Calculated properties

1. Al3In2P3As2 (Imm2, No. 44), substitutional Sn impurity at the Al site (site 2 of 3), 1/15 substitution: DFT-r2SCAN unit cell dimension a 4.062 angstrom, lattice constant b 4.064 angstrom, lattice constant c 28.69 angstrom, average distance from the dopant site to its 4 nearest neighbors 2.572 angstrom, relative variation of the volume per atom 1.112 %
2. L12 TiPd3 (Pm-3m), Ni substituting for Ti, 1 in 8: DFT-r2SCAN unit cell dimension a 3.890 angstrom, average distance from the dopant site to its 12 nearest neighbors 2.754 angstrom, relative variation of the volume per atom -0.620 %
3. Pt12ScMg3 (P4/mmm, No. 123): DFT-r2SCAN unit cell dimension a 3.941 angstrom, lattice constant c 15.76 angstrom
4. Ca3Ni4Si4N3 (I4/mmm): DFT-r2SCAN unit cell dimension a 3.631 angstrom, lattice constant c 29.30 angstrom
5. Ca2ZnNBi (P21/m): DFT-r2SCAN unit cell dimension a 6.973 angstrom, lattice constant b 4.069 angstrom, lattice constant c 8.404 angstrom, mass density 5.409 g/cm^3, mean nearest-neighbour (NN) spacing 2.256 angstrom, β (conventional cell) 108.4 deg
6. Ag6LaBa2 (P6/mmm, No. 191): DFT-r2SCAN unit cell dimension a 8.403 angstrom, lattice constant c 4.090 angstrom, mass density 7.044 g/cm^3, mean nearest-neighbour (NN) spacing 2.997 angstrom, minimum interatomic distance 2.761 angstrom
7. AgPdCaSi2 (I-4m2, No. 119): DFT-r2SCAN unit cell dimension a 4.243 angstrom, lattice constant c 10.07 angstrom, mass density 5.689 g/cm^3, mean nearest-neighbour (NN) spacing 2.579 angstrom, minimum interatomic distance 2.321 angstrom
8. AlAg2NaF6 (R-3, No. 148), substitutional Sr impurity at the Na site, 1/4 substitution: DFT-r2SCAN unit cell dimension a 5.681 angstrom, lattice constant c 13.81 angstrom, average distance from the dopant site to its 6 nearest neighbors 2.394 angstrom, relative variation of the volume per atom 4.006 %
9. In2NiGeO6 (R3, No. 146): DFT-HSE06 unit cell dimension a 5.237 angstrom, lattice constant c 13.79 angstrom
10. Cd2SSe (Pm, No. 6), substitutional In impurity at the Cd site (site 1 of 6), 1/12 substitution: DFT-r2SCAN unit cell dimension a 7.377 angstrom, lattice constant b 4.259 angstrom, lattice constant c 10.49 angstrom, average distance from the dopant site to its 4 nearest neighbors 2.631 angstrom, relative variation of the volume per atom 1.436 %
11. orthorhombic magnesium metasilicate perovskite, substitutional Sn impurity at the Si site, x_Sn = 12.5%: DFT-HSE06 unit cell dimension a 4.997 angstrom, lattice constant b 7.008 angstrom, lattice constant c 4.826 angstrom, average distance from the dopant site to its 6 nearest neighbors 1.989 angstrom, relative variation of the volume per atom 4.536 %
12. hafnium trisulphide (HfS3) (P21/m, No. 11), substitutional Mo impurity at the Hf site, 1/8 substitution: r2SCAN+rVV10 unit cell dimension a 5.071 angstrom, lattice constant b 3.548 angstrom, lattice constant c 9.035 angstrom, average distance from the dopant site to its 8 nearest neighbors 2.534 angstrom, relative variation of the volume per atom -1.462 %
13. Sn5Ge8Si (Imm2, No. 44): DFT-r2SCAN unit cell dimension a 4.216 angstrom, lattice constant b 4.229 angstrom, lattice constant c 42.08 angstrom
14. TaBaSe3 (P63/mmc, No. 194): DFT-r2SCAN unit cell dimension a 7.241 angstrom, lattice constant c 5.880 angstrom, mass density 6.907 g/cm^3, mean nearest-neighbour (NN) spacing 2.804 angstrom, minimum interatomic distance 2.613 angstrom
15. IrPbKH6 (P3m1, No. 156): DFT-r2SCAN unit cell dimension a 5.106 angstrom, lattice constant c 5.273 angstrom
16. strontium hexafluorogermanate (SrGeF6) (R-3, No. 148): DFT-r2SCAN unit cell dimension a 5.307 angstrom, lattice constant c 14.74 angstrom
17. M'-YTaO4 (P2/c), Cu substituting for Ta, 1 in 4: DFT-HSE06 unit cell dimension a 5.069 angstrom, lattice constant b 5.446 angstrom, lattice constant c 5.280 angstrom, average distance from the dopant site to its 6 nearest neighbors 1.904 angstrom, relative variation of the volume per atom -1.738 %
18. In3S4 (I41/amd, No. 141): DFT-r2SCAN (remark: doubtful: the k-mesh, or the interpolation on it, may be too coarse) unit cell dimension a 7.834 angstrom, lattice constant c 10.98 angstrom
19. ZrY2O5 (C2/c, No. 15): DFT-HSE06 unit cell dimension a 11.72 angstrom, lattice constant b 5.506 angstrom, lattice constant c 7.654 angstrom
20. UReB3 (P63/mmc), Zr substituting for U, 1 in 12: DFT-r2SCAN unit cell dimension a 5.057 angstrom, lattice constant c 5.088 angstrom, average distance from the dopant site to its 12 nearest neighbors 2.639 angstrom, relative variation of the volume per atom -0.338 %
21. AlInZr2 (I-4m2, No. 119), substitutional vanadium impurity at the Zr site (site 1 of 2), 1/18 substitution: DFT-r2SCAN unit cell dimension a 4.148 angstrom, lattice constant c 9.667 angstrom, average distance from the dopant site to its 12 nearest neighbors 3.048 angstrom, relative variation of the volume per atom -1.440 %
22. niobium(IV) selenide (NbSe2) (P63/mmc, No. 194), substitutional Sb impurity at the Se site (site 2 of 2), 1/32 substitution: r2SCAN+D3(BJ) unit cell dimension a 3.471 angstrom, lattice constant c 24.96 angstrom, average distance from the dopant site to its 3 nearest neighbors 2.813 angstrom, relative variation of the volume per atom -0.098 %
23. vanadium aluminium carbide MAX phase, substitutional Cd impurity at the Al site, 1/8 substitution: DFT-r2SCAN unit cell dimension a 2.895 angstrom, lattice constant c 13.21 angstrom, average distance from the dopant site to its 12 nearest neighbors 2.844 angstrom, relative variation of the volume per atom 1.547 %
24. Li2Mg2BiAs (P-4m2), Sn substituting for Bi, 12.5% Sn: DFT-r2SCAN unit cell dimension a 4.534 angstrom, lattice constant c 6.536 angstrom, average distance from the dopant site to its 8 nearest neighbors 2.803 angstrom, relative variation of the volume per atom -0.398 %